Computed values

formula & space group & case & theory & remark & result \\
\hline
monoclinic YScInN₃ & Cm & - & DFT (PBEsol) & doubtful & hole conductivity effective mass (directional harmonic mean) 0.393 m₀ \\
monoclinic ordered Ge₀.₃Si₀.₇ & Cm & +1.2% uniaxial strain along [100] & GFN1-xTB (tight binding) & - & hole conductivity effective mass (directional harmonic mean) 0.238 m₀; energy relative to the unstrained structure 1.183 meV per atom; uniaxial stress (tension positive) 1.399 GPa \\
tetragonal Pb₂ZnF₆ & I4/mmm & - & DFT-LDA & - & hole conductivity effective mass (directional harmonic mean) 1.108 m₀; Hill shear modulus 27.99 GPa; aggregate Young's modulus Y (VRH) 76.23 GPa; c11 176.9 GPa; c12 56.30 GPa \\
orthorhombic Sr₂OCl₂ & Cmmm & - & DFT (PBEsol) & doubtful & hole conductivity effective mass (directional harmonic mean) 1.921 m₀ \\